First-principles data

| Compound | Symmetry | Method | Remark | Result |
|---|---|---|---|---|
| MgAs2 | I4122 | r²SCAN | - | hole effective mass (harmonic mean over directions) 0.325 m_0; highest Γ-point phonon frequency of the simulation cell 288.3 1/cm |
| orthorhombic GeSSe | I212121, no. 24 | HSE | doubtful | hole effective mass (harmonic mean over directions) 0.595 m_0 |
| Mg2Cd2ZnSe5 | Imm2 | GGA-PBEsol | - | hole effective mass (harmonic mean over directions) 0.328 m_0; polycrystalline shear modulus in the Voigt-Reuss-Hill approximation 16.84 GPa; Hill Young's modulus EH 45.62 GPa; Poisson's ratio νH in the Hill approximation 0.354; isotropic aggregate VP 3.999 km s⁻¹ |
| monoclinic Sc2In3GaN6 | C2/m, no. 12 | LDA | - | hole effective mass (harmonic mean over directions) 0.594 m_0 |
| AlGa2NO7 | Cm | GGA-PBEsol | - | hole effective mass (harmonic mean over directions) 2.621 m_0 |
| triclinic ordered BeBr1.5I0.25Cl0.25 | P1, no. 1 | rVV10 | doubtful | hole effective mass (harmonic mean over directions) 1.335 m_0 |
| Ca6Se4S | C2 | r2SCAN+D4 | doubtful | hole effective mass (harmonic mean over directions) 2.179 m_0 |
| dolomite-type SrMgC2O6 | - | TASK | doubtful | hole effective mass (harmonic mean over directions) 4.274 m_0 |
| cubic ordered CsSr0.5Ca0.5I3 | Fm-3m, no. 225 | r²SCAN | doubtful | hole effective mass (harmonic mean over directions) 1.157 m_0 |
| rhombohedral RbLiTlSb | R3m, no. 160 | WC | - | hole effective mass (harmonic mean over directions) 0.388 m_0 |
| W2MoS5Te | Cm | r2SCAN+D3(BJ) | - | hole effective mass (harmonic mean over directions) 0.837 m_0 |
| monoclinic BaPtAs2O8 | C2/m, no. 12 | LDA | doubtful | hole effective mass (harmonic mean over directions) 2.379 m_0 |
| rhombohedral RbK4AgSb2 | R-3m, no. 166 | PBEsol+D4+SOC | - | hole effective mass (harmonic mean over directions) 0.704 m_0; polycrystalline shear modulus in the Voigt-Reuss-Hill approximation 6.30 GPa; Hill Young's modulus EH 16.88 GPa; elastic stiffness c11 33.63 GPa; elastic stiffness c12 13.20 GPa |
| monoclinic Po3TeSe8 | C2, no. 5 | r²SCAN | - | hole effective mass (harmonic mean over directions) 0.273 m_0 |
| monoclinic CsRb2AuC4N4 | Cc, no. 9 | HSE | doubtful | hole effective mass (harmonic mean over directions) 8.404 m_0 |
| tetragonal ordered PbS0.2Se0.8 | I4/mmm, no. 139 | LDA | doubtful: the gap is so narrow that the bands may be inverted | hole effective mass (harmonic mean over directions) 0.113 m_0 |